Compound & Symmetry & Case & Functional & Remark & Defect formation energy [eV] \\
\hline
Ta4W3 & I4/mmm & neutral W(Ta) center (next to 9 Ta and 5 W), W-rich limit, 35-atom supercell & r2SCAN & - & -0.25 \\
MnSn2SbO8 & Cmmm & neutral O vacancy (next to 1 Mn, 1 Sb and 1 Sn), 24-atom cell, from the pure elements & HSE06 & doubtful: it includes the strain energy of another functional's geometry & 3.35 \\